First-principles data

Q: What does r2SCAN give for O-vacancy defect in a-In-Ga-Zn-O of metal composition In:Ga:Zn = 5:1:6 (atomic) (26 sampled electron trap sites, E$_{F}$ at the CBM) (remark: a learned potential made the glass; not checked against measurements)?
A: The site fraction with stable q = +2 is 88 % and the site fraction with stable q = 0 is 12 %.